Compound	Symmetry	System	Theory	Remark	Result
uncovered (111) face of iridium	-	band of the Ir-O stretch of O bonded to Ir and Mo (2 modes per cell) at the reacting site after the step MoO2Cl2 → MoO2Cl* + Cl*, 1.0 nm² cell	r2SCAN+rVV10	such values missed their lab check in r2SCAN+rVV10; the product may have lower forms	harmonic wavenumber (intensity-weighted mean) 368 cm-1
orthorhombic HfO2 (hafnia)	Pca21	Y_{Hf}–F_{O} pair, charge +1, spin 1/2, on the O site with 3 Hf at a mean 2.10 Å, about C1 symmetry, nucleus: Y with 6 O at 2.19 to 2.36 Å and 1 F at 2.20 Å, part of the defect, 2.36 Å from the atom with the most spin	HSE06 hybrid DFT	the electron may be partly the host's own; the isotropic part lacks core polarization	principal ⁸⁹Y hyperfine value (smallest in size) 0.81 MHz; principal ⁸⁹Y hyperfine value (middle in size) 2.31 MHz; principal ⁸⁹Y hyperfine value (largest in size) 2.44 MHz
Pd2Si	P-62m	interstitial Cd	PBEsol on r2SCAN geometries	not checked against measurements	solution energy (against bulk Cd) 0.87 eV
formation of GeCl3SiHCl2 from GeCl4 and SiHCl via gas-phase insertion	-	-	ωB97X-D3(BJ)	-	activation entropy at 298 K and 1 bar (from separated reactants, singlet path) -154.6 J/(mol K); zero-point contribution to the activation enthalpy (from separated reactants, singlet path) 5.5 kJ/mol
Si2Cl6 on NiSi(111) (Ni/Si termination) precovered by 1-dimethylamino-2-propoxide at 1.9 per nm²	-	1.54 nm² cell, dmap: 1-dimethylamino-2-propoxide	rev-vdW-DF2	this method missed its lab check on clean surfaces; the layer has a lower arrangement that the search missed; the clean surface's cell may differ in width	change in adsorption energy from the clean surface (positive if weaker) -0.02 eV
perovskite-type CaTiO3 in which sodium replaces 2 of the calcium atoms and niobium replaces 2 of the titanium atoms in 8 formula units	-	one quasi-random cell, stress-free, space group P1, pseudocubic axes a ≤ b ≤ c	DFT-LDA	the same calculation in PBEsol on the r2SCAN+rVV10 structure missed its lab check	optical permittivity along a 6.10; optical permittivity along b 6.07; optical permittivity along c 5.93
formation of Ni(SiHCl2)Cl from NiCl2 and SiHCl via gas-phase insertion	-	-	r2SCAN-D4//ωB97X-D3(BJ)	the same calculation in ωB97M-V missed its lab check on transition metals' reaction enthalpies; an atom bridges the metal and another atom in the product	reaction enthalpy at 298 K -223.0 kJ/mol
cubic Si (silicon)	Fd-3m	(111) cleavage through a layer of interstitial Fe, 1.95 Fe per nm² or 1 per 4 primitive cells of the plane, neutral cell, cut between atomic planes 2.36 Å apart	r2SCAN meta-GGA	-	rigid separation energy (at a rigid opening of 2.2 Å) 2.706 J/m²; rigid separation energy (rigidly separated, far apart) 2.896 J/m²
WCl5 adsorbed on the bare (100) facet of Cu	-	coverage 0.99 per nm², intact	r2SCAN+rVV10	-	deformation energy of the surface 0.06 eV; deformation energy of the adsorbate 2.08 eV; interaction energy of the deformed adsorbate and surface -5.57 eV; nonlocal dispersion term of the adsorption energy -0.79 eV; zero-point energy change on adsorption 0.00 eV; highest harmonic wavenumber of the adsorbate 354 cm-1
clean AlN(10-10)	-	band of the C-H stretch of CH3 bonded to N (the 2nd highest in wavenumber of 6 such; 2 modes per cell) at the reacting site after the step Hf(NMe2)4 → Hf(NMe2)3* + NMe2*, 0.9 nm² cell	HSE06-D3(BJ)	the product may have lower forms	harmonic wavenumber (intensity-weighted mean) 3170 cm-1
cleavage of the Sn–O bond by aqueous HF2⁻ in the Sn(OH)F2-OSn(OH)3 cluster model of SnO2	-	3 further explicit waters, etchant at 1 mol/L, a path on which the metal first binds the new group	r2SCAN-D4/SMD//B3LYP-D4	this method missed its lab check; the metal has fewer neighbors than in many solids, so may react far more easily than its film; the metal may hold too few waters; ωB97M-V's barriers on metals are below measured ones; forms with a further bridge, which can be much lower, were left out	Gibbs energy barrier at 25 °C (largest rise from the reactants or any minimum reached first) 78.6 kJ/mol; log10 of the Eyring rate per bond in s⁻¹ (25 °C, 1 mol/L of etchant) -1.0
In-Ga-Zn oxide (amorphous, 5:1:3 metal atomic ratio)	-	H atom (neighbours Zn at 1.63 Å (which has 3 O), Zn at 1.77 Å (4 O); nearest O at 2.71 and 2.71 Å) at an O vacancy holding one H (charge 0; as H on metal; the missing O was bonded to 2 In and 2 Zn; nearest metals Zn at 2.0 Å, In at 2.1 Å, In at 2.1 Å, Zn at 3.2 Å and Zn at 3.5 Å)	LAK on r2SCAN geometries	a learned potential made the glass; it may ionize in a larger cell; this form is never the stable one in HSE06	net s spin on the atom (in its PAW sphere) 0.016 electrons